Computed values

According to binary-encounter-Bethe (BEB) theory on G0W0 levels//ωB97X-D3(BJ), gaseous NCl2Br (name: bromodichloroamine) (remark: not checked against measurements) has a total ionization cross section at an incident electron energy of 100 eV of 12.2 Å², a total ionization cross section at an incident electron energy of 200 eV of 9.41 Å², a total ionization cross section at an incident electron energy of 500 eV of 5.40 Å² and a total ionization cross section at an incident electron energy of 1000 eV of 3.24 Å².

According to binary-encounter-Bethe (BEB) theory on G0W0 levels//ωB97X-D3(BJ), gaseous BClBr2 (name: dibromochloroborane) (remark: not checked against measurements) has a total ionization cross section at an incident electron energy of 100 eV of 12.5 Å², a total ionization cross section at an incident electron energy of 200 eV of 9.39 Å², a total ionization cross section at an incident electron energy of 500 eV of 5.29 Å² and a total ionization cross section at an incident electron energy of 1000 eV of 3.15 Å².

According to binary-encounter-Bethe (BEB) theory on G0W0 levels//ωB97X-D3(BJ), gaseous AlO(OH) (name: hydroxooxoaluminium) (remark: not checked against measurements) has a total ionization cross section at an incident electron energy of 100 eV of 6.78 Å², a total ionization cross section at an incident electron energy of 200 eV of 5.56 Å², a total ionization cross section at an incident electron energy of 500 eV of 3.35 Å² and a total ionization cross section at an incident electron energy of 1000 eV of 2.05 Å².

At the binary-encounter-Bethe (BEB) theory on G0W0 levels//ωB97X-D3(BJ) level, gaseous N2H2 (name: diazene) (remark: not checked against measurements) shows a total ionization cross section at an incident electron energy of 100 eV of 4.28 Å², a total ionization cross section at an incident electron energy of 200 eV of 3.55 Å², a total ionization cross section at an incident electron energy of 500 eV of 2.16 Å² and a total ionization cross section at an incident electron energy of 1000 eV of 1.32 Å².